Calculated properties

compound  space group  functional  E_f [eV atom⁻¹]
KVMo2O9  Cm  r2SCAN  -2.25
In4Tl4PtSr2  No. 123  r2SCAN  -0.42
WTiLi2O6  No. 146  r2SCAN  -2.68
ordered La3In0.5Al0.5  No. 123  r2SCAN+rVV10  -0.31
ThFe2C2  I4/mmm  r2SCAN  -0.05
AlAg2TlTe4  No. 82  r2SCAN+rVV10  -0.26
Ga2MgS4  No. 121  r2SCAN+rVV10  -1.06
K4RbBH4  No. 119  PBEsol  -0.21